First-principles data

Formula	System	Functional	Remark	Result
SiH₂I₂* → SiH₂I* + I* on Co/Si-terminated CoSi₂(110)	-	rev-vdW-DF2	it probably has a faster way to split	Si-I distance in the transition state (breaking bond) 2.64 Å; magnitude of the transition state's imaginary frequency (rigid slab) 36 cm-1; net Bader charge on the adsorbate in the transition state -0.06 e; zero-point correction to the forward barrier -0.03 eV
SiH₂I₂* → SiH₂I* + I* step on Co/Si-terminated CoSi(100) carrying 3.2 preadsorbed N,N'-dimethylacetamidinate (Me-amd) ligands per nm²	1.56 nm² cell, Me-amd: N,N'-dimethylacetamidinate	rev-vdW-DF2	the layer has a lower arrangement that the search missed; the saddle has no imaginary mode on a rigid slab; the saddle is mainly another motion than the bond's breaking	Si-I distance in the transition state (breaking bond) 2.57 Å; net Bader charge on the adsorbate in the transition state -0.10 e; zero-point correction to the forward barrier -0.04 eV